VSnS3Te in P3m1, trigonal, neutral vacancy on the tin sublattice (v_Sn), cell size N_atoms = 24 by r²SCAN+D3(BJ) → maximum spin magnetic moment on a single atom 1.356 Bohr magnetons
AuGa5Te8 (gold gallium telluride) in P-42m, tetragonal by SG4 → enthalpy of formation -0.22 eV per atom
MgHg2Te3 in Cmc21, (100) surface, 6.9 Å film by TM (remark: doubtful: it includes the strain energy of another functional's geometry) → E_surf 0.16 J m⁻²
ordered InP0.6Sb0.4(100) surface in C2, monoclinic, t_film = 4.8 Å by HSE06 → computed band gap 0.00 eV
CrIr4, (110) film, about 8 Å thick ({210} on the underlying cubic axes) by PBEsol → N(E) within ~0.2 eV of EF 1.336 states/eV per atom, spin polarization around the Fermi energy 13.59 %, maximum spin magnetic moment on a single atom 0.998 Bohr magnetons
bixbyite In2O3 in Ia-3, cubic, substitutional ruthenium on the indium site (RuIn) (site 1 of 2), 1 of 16 replaced by LDA (remark: doubtful: it includes the strain energy of another functional's geometry) → substitution energy 2.61 eV
Ag6P2TeS7 in Pm, monoclinic by PET-OMat-S (machine-learned potential) → GH 13.53 GPa, Hill Young's modulus EH 36.68 GPa, maximum phonon frequency at Γ (simulation cell) 491.6 cm⁻¹, ΔH_mix relative to Ag3PS4 (Pmn21) and Ag3PTe4 (Pmn21) 17.14 meV/atom, Poisson's ratio from the Hill-averaged bulk and shear moduli 0.355, polycrystalline P-wave velocity 3.531 km/s
Yb-Cd-Sn compound YbCdSn in P-62m, hexagonal by HSE06 → N(E) within ~0.2 eV of EF 0.103 states/eV per atom
SnGeSe3 in P-31m, trigonal, two-dimensional structure, 1L by rev-vdW-DF2 → energy of cleavage 0.31 J m⁻²
W-Ta-Mo compound W4Ta7Mo5 in P-43m, cubic by r2SCAN → density 15.49 g/cc, average nearest-neighbor distance 2.775 Å, lattice parameter a 6.432 Å, average distance from Mo to its 8 nearest neighbors 2.782 Å, average distance from Ta to its 8 nearest neighbors 2.788 Å
NiV2S4 (nickel vanadium sulfide) in C2/m, monoclinic, (010)-oriented surface, t_film = 4.8 Å by PBEsol → E_surf 0.80 J m⁻²
TiW3 in Fm-3m by LDA (remark: doubtful: it includes the strain energy of another functional's geometry) → enthalpy of formation -0.07 eV per atom